cubic Laves phase LaAl2 (Fd-3m), at 6 GPa | r2SCAN meta-GGA (remark: without LO-TO splitting) | highest-frequency Γ mode without LO–TO splitting 360 cm⁻¹
TaTiN2 (Pmm2) | DFT-LDA (remark: doubtful: it includes the strain energy of another functional's geometry) | total energy with respect to the Imm2 configuration with 62% unlike-atom pairs 16.47 meV per atom
LiInCl4 (R-3m), P = 2 GPa | GGA-PBE | lowest optical phonon frequency at Γ (imaginary shown as negative) -75.62 cm⁻¹
Zr3Hf3N8 (R-3m) | PET-OMat-S (machine-learned potential) | E_form -1.7 eV per atom
Sr2ZrNbO6 (P4/mmm) | GGA-PBE | density 5.413 g/cm^3 | mean NN distance 2.213 angstrom | length of lattice vector a 4.118 angstrom | unit cell dimension c 8.238 angstrom | average nearest-neighbor distance at the 6-coordinate Nb site 2.044 angstrom
SnSi3C2Ge2 (Cm) | DFT-LDA | density of electronic states g(E) within roughly 0.2 eV on either side of the Fermi level 0.254 states/eV per atom
MgZn3O4 (Amm2), -3.6% biaxial strain in the (010) plane | PBE+D3(BJ) | electron effective mass 0.24 mₑ
KVTe2 (R3m) | GGA-PBEsol | density of electronic states g(E) within roughly 0.2 eV on either side of the Fermi level 0.979 states/eV per atom | average electron speed at the Fermi level 1.191 10⁵ m/s | spin polarisation in the vicinity of the Fermi level 97.28 % | maximum spin magnetic moment on a single atom 1.958 μ_B
NaMo6Se8 (R-3), P = 8 GPa | BLYP | density of electronic states g(E) within roughly 0.4 eV on either side of the Fermi level 0.514 states/eV per atom
Sn2SiGeO8 (Immm), under biaxial strain of -1.5% in the (001) plane | HSE06@PBE | computed band-gap energy 3.7 eV
wurtzite magnesium telluride, under biaxial strain of +1.5% in the (10-10) plane | GGA-PBE | computed band-gap energy 2.2 eV; vs measured: unstrained MgTe (β, wurtzite, P63mc): band gap = 3.49 eV (direct)
CoAl (P-6m2) | GGA-PBEsol | E_form -0.3 eV per atom; vs measured: CoAl (Pm-3m): formation enthalpy = -26.4 kcal/mol (298 K)
Ge2SeTe (R-3m) | DFT-LDA | mean atomic volume 23 Å3/atom
Mg2ZnO3 (Immm), under biaxial strain of +4.5% in the (001) plane | rigid-ion Morse (force field) | mean atomic volume 10 Å3/atom
Ba2InSbSe5 (Cmc21) | GGA-PBEsol | E_form -1.2 eV per atom
Li2BiAsF12 (P-1), under biaxial strain of +0.8% in the (001) plane | GGA-PBE | length of lattice vector a 5.394 angstrom | lattice parameter b 5.570 angstrom | unit cell dimension c 9.260 angstrom | density 3.782 g/cm^3 | mean NN distance 1.913 angstrom | shortest center-to-vertex distance in the As coordination polyhedron 1.767 angstrom
Sc2InN3 (P-3m1), +2% strain along [0001], no Poisson relaxation | r2SCAN+D3(BJ) | hole effective mass (harmonic mean over directions) 0.424 mₑ
TaMnMoP3 (R3) | GGA-PBE | mean atomic volume 14 Å3/atom
W2MoSi6 (C2/m), +1.5% strain along [100], no Poisson relaxation | rev-vdW-DF2 | density of electronic states g(E) within roughly 0.2 eV on either side of the Fermi level 0.101 states/eV per atom
zinc sulfide (P3m1), under biaxial strain of +2.4% in the (0001) plane | PET-OMat-S (machine-learned potential) | strain energy 10.33 meV per atom | mean in-plane stress σ∥ (positive = tensile) 3.293 GPa
InGaAl2P4 (R3m), uniaxial [0001] strain of -0.75% | GGA-PBEsol | length of lattice vector a 3.938 angstrom | unit cell dimension c 76.63 angstrom | density 3.508 g/cm^3 | mean NN distance 2.372 angstrom | shortest center-to-vertex distance in the Al coordination polyhedron 2.344 angstrom | longest Al bond length in the first coordination shell 2.390 angstrom
InGa2AlO6 (Cm), under biaxial strain of +1.6% in the (001) plane | GGA-PBE | electron effective mass 0.25 mₑ
HfMoGe2 (Pmmn), on the lattice of HfTiGe2 | GGA-PBE | density of electronic states g(E) within roughly 0.4 eV on either side of the Fermi level 0.661 states/eV per atom
TiW2NbSi4 (Pmm2), +1% uniaxial strain along [010] | GGA-PBEsol | mean atomic volume 15 Å3/atom